DFT results

r²SCAN gives the Σ29 (423)[11-2] symmetric tilt grain boundary in bcc Ta a shortest Ta-Ta distance of 2.51 Å.
r²SCAN gives Ta at the (10-13)[1-210] symmetric tilt grain boundary in hcp Ru (substituting for Ru, 4.5 solute atoms per nm²) a shortest Ta-Ta distance of 2.70 Å, a shortest Ta-Ru distance of 2.75 Å, a Bader charge of the Ta solute of 1.14 e and an expansion normal to the boundary, relative to the clean one of 0.10 Å.